Simulation summary

1. wurtzite cadmium telluride, (101̄0) surface, 7.9 Å thick film: PW91 VBM depth below vacuum 5.4 eV [measured: CdTe (F-43m): ionisation energy 5.7 eV]
2. MgHgZnTe₃ (#44), (100) surface, 6.7 Å thick film: HSE06@PBE VBM depth below vacuum 5.6 eV
3. ZnSiSb₂ (#160), (112̄0) surface, 8.6 Å thick film: PBEsol VBM depth below vacuum 4.5 eV
4. AlAs (aluminum arsenide), (110) surface, 8.1 Å thick film: PBEsol+D3(BJ) VBM depth below vacuum 5.3 eV [measured: AlAs (F-43m): ionisation energy 6 eV]
5. delafossite copper indium oxide, (112̄0) surface, 10.1 Å thick film: PBE VBM depth below vacuum 4.6 eV
6. beta-lead(II) oxide (#57), nanosheet, 1 ML: PBE+D3(BJ) VBM depth below vacuum 4.8 eV
7. Ga₃AlN₄ (#156), (112̄0) surface, 6.4 Å thick film: WC VBM depth below vacuum 5.9 eV
8. AlGaAs2 (P3m1), (11-20) surface, 16.0 Å film: HSE06@PBE VBM depth below vacuum 5.5 eV
9. α-tin monoxide, nanosheet, 3-layer stack: r2SCAN+D3(BJ) VBM depth below vacuum 4.4 eV [measured: SnO (P4/nmm): ionisation energy 4.65 eV (film, p-type, measured in air, photoelectron spectroscopy in air)]
10. CaWO₄ (calcium tungstate) (#88), (001) surface, 11.5 Å thick film: PBE VBM depth below vacuum 7.6 eV
11. Sc₃Sb₃SeS₂Te₆, nanosheet: PBEsol (remark: doubtful) VBM depth below vacuum 4.2 eV
12. Al₈Te₄SeS₃, nanosheet: LDA (remark: doubtful) VBM depth below vacuum 5.3 eV
13. AlBN₂, nanosheet: HSE06 VBM depth below vacuum 6.1 eV
14. SnSi3 (Pmma), (100) surface, 7.9 Å film, hydrogen-capped: r2SCAN VBM depth below vacuum 4.8 eV
15. HfPtGe₂ (#31), (100) surface, 3.8 Å thick film: PBE VBM depth below vacuum 4.2 eV
16. KCaCO₃F (#187), (112̄0) surface, 7.7 Å thick film: LDA VBM depth below vacuum 6.0 eV
17. NaNO₂ (sodium nitrite) (#44), (010) surface, 5.4 Å thick film: PBEsol VBM depth below vacuum 6.3 eV
18. beta-Ga2O3 (C2/m), (100) surface, 17.9 Å film: PBE+D3 VBM depth below vacuum 7.1 eV
19. wulfenite (lead molybdate), (001) surface, 6.0 Å thick film: PBE VBM depth below vacuum 7.1 eV
20. guanajuatite (bismuth selenide), (100) surface, 11.7 Å thick film: optB86b-vdW VBM depth below vacuum 5.5 eV
21. In₅GaP₆ (#157), (101̄0) surface, 18.7 Å thick film: HSE06@PBE VBM depth below vacuum 5.5 eV
22. CsBrF (#139), (110) surface, 12.1 Å thick film: PBEsol VBM depth below vacuum 5.7 eV
23. CsI3 (Pnma), (010) surface, 10.2 Å film: optB88-vdW VBM depth below vacuum 5.9 eV
24. monoclinic hafnium oxide (#14), (010) surface, 5.2 Å thick film: PBE VBM depth below vacuum 3.9 eV